Simulation summary

Compound & Symmetry & Case & Method & Remark & Result \\
\hline
Ru2Ni3CuAl6 & P4mm & neutral Cu-on-Al antisite (site 1 of 6), 48-atom cell, from the pure elements & r2SCAN+SOC & doubtful: it includes the strain energy of another functional's geometry & formation energy E_f 2.44 eV \\
HfFeB4 & Cmmm & neutral Fe-on-B antisite (site 1 of 3), 24-atom cell & r2SCAN & - & DOS near E_F (about ±0.4 eV) 0.392 states/eV per atom \\
Hf2Ti6C5 & Cm & neutral Ti-on-Hf antisite (4-fold site), 26-atom cell, from the pure elements & HSE06 & doubtful: it includes the strain energy of another functional's geometry & formation energy E_f -0.09 eV \\
Rb2TcCl2Br4 & I4/mmm & - & r2SCAN & - & volume 30.1 Å^3/atom \\